DFT results

HSEsol predicts that an aluminum dopant on a tin site (AlSn) in cassiterite (tin dioxide) (most favourable atomic arrangement for each defect charge) (remark: not checked against measurements) has a relaxation volume (charge 0) of -6.8 Å³.

CCSD(T)//ωB97X-D3(BJ) predicts that the gas-phase dissociative ionization e⁻ + AlH3(OMe2) → AlH3 + Me2O⁺ + 2 e⁻ (remark: not checked against measurements) has a thermochemical threshold energy at 0 K of 10.92 eV.

DFT (r2SCAN) gives Cl at the coincidence interface of Ru(0001) with β-Si3N4(0001) (substituting for Ru on the interface plane, one solute atom per 1.58 nm², matched at 25:3 surface cells, rotated by 30°, Si3N4 strained by 2.6% and 2.6%) (remark: not checked against measurements; an idealized interface, with no sites tried inside the Si3N4; the solute relaxes over 1 Å off that site) a segregation energy from a substitutional site in bulk Ru (negative if bound) of -2.94 eV.

RPBE//PBE0-D3(BJ) predicts that the gas-phase reaction Al3H3(CH3)6 → 3 AlH(CH3)2 (remark: not checked against measurements) has a dissociation enthalpy at 298 K of 180.6 kJ/mol.

r²SCAN+rVV10 gives antipolar orthorhombic (Pbca) HfO2 with Ca on 3.12% of the cation sites, compensating vacancies on 1.56% of the O sites and uncompensated vacancies on 1.56% of the O sites (stress-free, one quasi-random Hf31CaO62 cell) a volume per cation site of 32.97 Å³.

ωB97M-V/SMD//B3LYP-D4 gives the aqueous cleavage of the Si-O bond of Si(CH2NH2)(OH)2-OSiH3 (a cluster model of a low-k film or a silane's monolayer) by HF (3 extra explicit H2O, [etchant] = 1 M, associative pathway) (remark: this method missed its lab check; the change with temperature is unreliable) a Gibbs energy barrier at 80 °C (largest rise from the reactants or any minimum reached first) of 48.7 kJ/mol and a log10 of the Eyring rate per bond in s⁻¹ (80 °C, 1 mol/L of etchant) of 5.7.

DFT (r2SCAN) gives tantalum at an interstitial site (Ta(i)) in 4H-silicon carbide (No. 186) (μ_tot(q = 0) = 1 μB, μ_tot(q = -1) = 0 μB) (remark: such values missed their lab check) a relaxation energy (charge 0, from the geometry of charge -1) of 0.37 eV, a Huang Rhys factor (charge 0, from the geometry of charge -1) of 6.6, an effective phonon energy (charge 0, along the 0/-1 configuration coordinate) of 48 meV, a relaxation energy (charge -1, from the geometry of charge 0) of 0.32 eV, a Huang Rhys factor (charge -1, from the geometry of charge 0) of 5.5 and an effective phonon energy (charge -1, along the 0/-1 configuration coordinate) of 50 meV.

LAK on r²SCAN geometries gives a Ga atom (bonded to 4 O; 3.89 Å from the defect) at an O vacancy holding two H (charge +2; as one H on metal and a hydroxyl; the missing O was bonded to 1 Ga and 3 Zn; nearest metals Zn at 1.8 Å, Zn at 1.9 Å, Zn at 2.1 Å, Ga at 2.4 Å and In at 3.4 Å) in amorphous phase of In-Ga-Zn-O with 1:2:1 cation stoichiometry (remark: such values missed their lab check; a learned potential made the glass) a quadrupole coupling C_Q of ⁷¹Ga of 13.1 MHz.

DFT (r2SCAN) predicts that atomic Zr adsorbed on the Si/Zr-terminated (111) facet of ZrSi (structure type CrB) (lowest-energy termination, no surface reconstruction) (remark: not checked against measurements; uses lower magnetic states in which it wasn't relaxed; the path runs obliquely to this direction) has a Vineyard attempt frequency (across [1-10]) of 33 THz and a magnitude of the saddle's imaginary frequency (across [1-10]) of 1.8 THz.

DFT (r2SCAN) gives an In atom (with a share of the trapped electrons; neighbours O at 2.13, 2.22, 2.26 and 2.29 Å; nearest metal In at 2.87 Å; 1.71 Å from the defect) at an O vacancy (charge 0; the missing O was bonded to 3 In; nearest metals In at 1.7 Å, In at 1.9 Å, In at 2.3 Å, In at 3.1 Å and Ga at 3.3 Å) in amorphous phase of In-Ga-Zn-O with 2:1:1 cation stoichiometry (remark: a learned potential made the glass) a gain of s electrons in the atom's sphere (relative to the same atom without the defect) of 0.14.

rev-vdW-DF2 predicts that the reaction HCO* → CO* + H* on Mo(111) has a C-H distance in the transition state (breaking bond) of 1.41 Å, a magnitude of the transition state's imaginary frequency (rigid slab) of 595 cm-1, a net Bader charge on the adsorbate in the transition state of -1.11 e and a zero-point correction to the forward barrier of -0.11 eV.

HSE06 (relaxed in HSE06) gives one added water molecule (whole or as two hydroxyls) in amorphous In-Ga-Zn oxide (In:Ga:Zn = 2:3:1) (at a site beside a void where it rests at charge 0 as two hydroxyls, with O bonded to Ga at 2.08 Å, In at 2.20 Å, In at 2.36 Å, and O bonded to In at 2.11 Å, In at 2.22 Å) (remark: a learned potential made the glass; not checked against measurements, and a related check on crystals missed; one site in one model) an energy as two hydroxyls less that as the whole molecule of -0.47 eV.

DFT (LDA) gives monoclinic (P21/c) ZrO2 with La on 12.5% of the cation sites and compensating vacancies on 3.12% of the O sites (clamped to the polar phase's (111) plane at +2% biaxial strain, in its own lowest orientation, one quasi-random Zr28La4O62 cell) (remark: not checked against measurements) a mean static permittivity (at fixed strain) of 22.1, a static permittivity normal to the film (at fixed strain, with its long axis at about 55° to the film's normal, its twofold axis at about 55° to the film's normal and the normal within its obtuse angle) of 22.0, a mean optical permittivity of 5.34, a lowest principal static permittivity (at fixed strain) of 20.2, a middle principal static permittivity (at fixed strain) of 22.2 and a highest principal static permittivity (at fixed strain) of 23.9.

ωB97M(2)//PBE0-D3(BJ) gives the gas-phase reaction Al(hfac)Cl2 → Al(CF3)Cl2 + CF3C(O)CHCO (hfac: hexafluoroacetylacetonate) (remark: not checked against measurements) a reaction enthalpy at 298 K of 349.7 kJ/mol.

PBEsol on r²SCAN+rVV10 geometries gives perovskite SrTiO3 with 4 Sr replaced by Ca in a supercell of 8 formula units (single SQS, (110) film under -2% biaxial strain, space group Pm, pseudocubic axes a ≤ b) (remark: this method missed its lab check; for one orientation of the dopants) an optical permittivity along a of 6.08, an optical permittivity along b of 5.68 and an optical permittivity along c of 6.13.

r²SCAN-D4//ωB97X-D3(BJ) predicts that the gas-phase dissociative ionization e⁻ + AlH2(hmds) → AlH(hmds)⁺ (rearranged) + H + 2 e⁻ (hmds: bis(trimethylsilyl)amido) (remark: not checked against measurements) has a thermochemical threshold energy at 0 K of 9.06 eV.